Calculated properties

DFT-LDA run on trigonal HfSn3S8 [P-3m1], atomically thin sheet, number of layers: 2 finished: IP = 6.9 eV
PBE+D3(BJ) run on monoclinic TiPtSe2Te2 [Pm], neutral point defect Ti_i, 24-atom supercell finished: electronic density of states near the Fermi level (within about 0.4 eV) = 0.395 states/eV per atom
DFT (PBEsol) run on HfTiN2O [Cc] (remark: doubtful: it includes the strain energy of another functional's geometry) finished: formation energy per atom = -2.2 eV per atom
DFT (r2SCAN) run on ferroelectric sodium nitrite(010) surface, 8.1 Å thick finished: IP = 6.5 eV